Simulation summary

rVV10 gives C52H62Si2 (space group P-1) (at 3 GPa) (remark: doubtful: the cell isn't fully relaxed) a minimum optical phonon frequency ω_min at the Γ point (imaginary modes negative) of 26.18 cm-1.
SG4 gives V9MoW (space group Cm, #8) a density of states within about 0.4 eV of the Fermi energy of 1.362 states/eV per atom.
PBEsol predicts that Ba3SrNi4O8 (space group Imm2, #44) (+1% uniaxial strain along [001], other dimensions held) (remark: doubtful: the gap is so narrow that the bands may be inverted) has a harmonic mean of the directional hole effective masses of 1.149 m_0.
PBEsol predicts that Ta3NbSn2Se12 (space group P1) has an E_f of -0.52 eV/atom.